Q: What does DFT-r2SCAN give for BiOF (space group R-3m, no. 166)?
A: The Hill-averaged shear modulus G<sub>H</sub> is 36.11 GPa, the E<sub>VRH</sub> is 94.08 GPa, the elastic constant C<sub>11</sub> is 150.0 GPa, the elastic constant C<sub>12</sub> is 63.58 GPa and the elastic constant C<sub>13</sub> is 50.97 GPa.